First-principles data

compound	space group	system	method	distance from H to Al (the 3rd nearest Al) [Å]	stretching force constant between H and Al (the 3rd nearest Al) [eV/Å²]
α-aluminum(III) oxide	R3̄c	Hᵢ center, q = +1	HSE	2.30	2.4